DFT results

Task: estimate the r2SCAN result for double perovskite lanthanum magnesium titanate.
Answer: frequency of the strongest IR mode 346 cm^-1, absolute infrared intensity of the most intense band 1785 km/mol, sum of infrared (IR) band intensities 11252 km/mol and wavenumber of the highest-lying longitudinal polar phonon 682 cm^-1